Calculated properties

According to transition-state theory on CCSD(T)//PBE0-D3(BJ), the gas-phase reaction IrHCl2 → IrCl + HCl (remark: not checked against measurements; the saddle lies below the separated products; spin-orbit coupling is treated only roughly; the program warned about an electronic state) has a log10 k_uni (s⁻¹) in the high-pressure limit at 200 °C of -9.7, a log10 k_uni (s⁻¹) in the high-pressure limit at 300 °C of -5.2 and a log10 k_uni (s⁻¹) in the high-pressure limit at 400 °C of -2.0.
At the transition-state theory on CCSD(T)//PBE0-D3(BJ) level, the gas-phase reaction Mo(O)HCl2 → MoOCl + HCl (remark: not checked against measurements; the saddle lies below the separated products; a large T1 diagnostic; the program warned about an electronic state; the products need a change of spin) shows a log10 k_uni (s⁻¹) in the high-pressure limit at 200 °C of -10.8, a log10 k_uni (s⁻¹) in the high-pressure limit at 300 °C of -6.5 and a log10 k_uni (s⁻¹) in the high-pressure limit at 400 °C of -3.4.